DFT results

| crystal | space group | system | method | vacancy formation energy for the most electropositive element with RPA correction [eV] |
|---|---|---|---|---|
| Ta4C3N | Pm-3m | neutral tantalum vacancy (VTa) | r²SCAN with the RPA's correction | 2.34 |
| chalcopyrite cadmium silicon arsenide | - | neutral cadmium vacancy (VCd) | r²SCAN with the RPA's correction | 2.42 |